DFT results

Crystal, Symmetry, System, Functional, Remark, Result
zircon-type YAsO4, I41/amd, Mg in an interstitial position (Mg_i), r2SCAN, -, insertion voltage V_ins (one Mg atom added) 0.22 V; relaxation volume of one Mg interstitial 15.9 Å3; M_tot(host cell + one Mg atom) − M_tot(host cell) 0.00 μB
SrGe4O9, P321, Mg in an interstitial position (Mg_i), r2SCAN, -, insertion voltage V_ins (one Mg atom added) 0.69 V; relaxation volume of one Mg interstitial 13.9 Å3; M_tot(host cell + one Mg atom) − M_tot(host cell) 0.00 μB
Mn2Fe(CN)6, P-31m, Mg in an interstitial position (Mg_i), r2SCAN, with one Mn atom pushed out of its site, insertion voltage V_ins (one Mg atom added) -0.21 V; relaxation volume of one Mg interstitial 2.9 Å3
LaIrO3, Pnma, Mg in an interstitial position (Mg_i), r2SCAN, -, insertion voltage V_ins (one Mg atom added) -0.38 V; relaxation volume of one Mg interstitial 17.3 Å3; M_tot(host cell + one Mg atom) − M_tot(host cell) 0.00 μB
Cd7ZnTe8, F-43m, Mg in an interstitial position (Mg_i), r²SCAN+rVV10, with one Cd atom pushed out of its site, insertion voltage V_ins (one Mg atom added) -0.42 V; relaxation volume of one Mg interstitial 19.0 Å3
CoNi2, Immm, interstitial Mg, r2SCAN, with one Co atom pushed out of its site, insertion voltage V_ins (one Mg atom added) -2.19 V; relaxation volume of one Mg interstitial 24.3 Å3
V3B2, P4/mbm, Mg in an interstitial position (Mg_i), r2SCAN, with one B atom pushed out of its site, insertion voltage V_ins (one Mg atom added) -4.29 V; relaxation volume of one Mg interstitial 21.2 Å3
Ca4Pd3Cu, Pmm2, interstitial Mg, r2SCAN, with one Pd atom pushed out of its site, insertion voltage V_ins (one Mg atom added) -0.33 V; relaxation volume of one Mg interstitial 27.4 Å3
Sr4Bi6O19, I23, Mg in an interstitial position (Mg_i), r2SCAN, with one Bi atom pushed out of its site, insertion voltage V_ins (one Mg atom added) 2.53 V; relaxation volume of one Mg interstitial 6.4 Å3
Fe2Co3, I4/mmm, Mg in an interstitial position (Mg_i), r2SCAN, with one Co atom pushed out of its site, insertion voltage V_ins (one Mg atom added) -2.72 V; relaxation volume of one Mg interstitial 23.1 Å3